According to r2SCAN+rVV10 with HSE06 band edges, a missing Rb atom (V_Rb) in Rb2Hg3S4 [Ibam, no. 72] (remark: further charges may be stable) has a N_unpaired (q = 0) of 1 and a N_unpaired (q = -1) of 0.00.
At the r2SCAN with HSE06 band edges level, Mn on Li's site in LiTbSe2 [R-3m] (remark: further charges may be stable) shows a N_unpaired (q = +1) of 5.
At the r2SCAN with HSE06 band edges level, interstitial H in Sr2MgWO6 [I4/m] (remark: further charges may be stable) shows a N_unpaired (q = +1) of 0.00 and a N_unpaired (q = 0) of 1.
According to r2SCAN+rVV10 with HSE06 band edges, the Se self-interstitial (Se_i) in AgCu2TaSe4 [P-42m, no. 111] has a N_unpaired (q = +1) of 1, a N_unpaired (q = 0) of 0.00 and a N_unpaired (q = -1) of 1.
According to r2SCAN+rVV10 with HSE06 band edges, Zn incorporated on the In sublattice (Zn_In) in In2Te3 (diindium tritelluride) [I4_1md, no. 109] (remark: further charges may be stable) has a N_unpaired (q = 0) of 1 and a N_unpaired (q = -1) of 0.00.
At the r2SCAN with HSE06 band edges level, Mg incorporated on the Al sublattice (Mg_Al) in β-Ca3Al2N4 (remark: further charges may be stable) shows a N_unpaired (q = 0) of 1 and a N_unpaired (q = -1) of 0.00.
According to r2SCAN with HSE06 band edges, N incorporated on the O sublattice (N_O) in Ba2P2TeO9 [P-1, no. 2] (Wyckoff position 2i (0.47, 0.7, 0.81)) has a N_unpaired (q = +1) of 0.00, a N_unpaired (q = 0) of 1 and a N_unpaired (q = -1) of 0.00.
At the r2SCAN+rVV10 with HSE06 band edges level, interstitial Mg in MgZnSe2 [Cm] (remark: further charges may be stable) shows a N_unpaired (q = +2) of 0.00 and a N_unpaired (q = +1) of 1.
According to r2SCAN with HSE06 band edges, Ti incorporated on the Nb sublattice (Ti_Nb) in Ba4Nb2O9 [P6_3/m, no. 176] has a N_unpaired (q = +1) of 0.00, a N_unpaired (q = 0) of 1 and a N_unpaired (q = -1) of 0.00.
At the r2SCAN with HSE06 band edges level, Mg on Sr's site in SrMgP3O2N5 [P21/c] shows a N_unpaired (q = 0) of 0.00 and a N_unpaired (q = -1) of 1.
According to r2SCAN with HSE06 band edges, a missing B atom (V_B) in B6P (boron subphosphide) [R-3m, no. 166] (18h position, fractional coordinates 0.1, 0.9, 0.38) has a N_unpaired (q = +2) of 1, a N_unpaired (q = +1) of 0.00, a N_unpaired (q = 0) of 1, a N_unpaired (q = -1) of 0.00 and a N_unpaired (q = -2) of 1.
According to r2SCAN+rVV10 with HSE06 band edges, Be incorporated on the B sublattice (Be_B) in CaB5O8(OH)·H2O [P2_1/c, no. 14] (4e site (0.09, 0.15, 0.55)) (remark: further charges may be stable) has a N_unpaired (q = 0) of 1 and a N_unpaired (q = -1) of 0.00.